Calculated properties

* the gas-phase ion-pair formation e⁻ + As(SH)2 → As(SH)⁺ + SH⁻ + e⁻: r2SCAN-D4//ωB97X-D3(BJ) (remark: not checked against measurements) 0 K thermochemical threshold energy 8.59 eV
* gaseous Hf(NMe2)2(OiPr), name: bis(dimethylamido)(isopropoxo)hafnium: ωB97M-V//ωB97X-D3(BJ) (remark: not checked against measurements) vertical ionization energy 5.63 eV, first adiabatic ionization energy 5.38 eV, vertical electron affinity (VEA) 0.08 eV, electron affinity E(optimized neutral) − E(optimized anion) 0.20 eV, negative-ion vertical detachment energy 0.39 eV